Calculated properties

RPBE-D3(0) on r²SCAN+rVV10 geometries predicts that one N atom on free-standing h-BN monolayer with a V2 divacancy (as landed) (remark: bonds of the sheet break open) has a net spin moment of 1 μB, a size of the largest atomic moment that opposes the main one (in its PAW sphere) of 0.42 μB and a size of the largest atomic moment (in its PAW sphere) of 0.54 μB.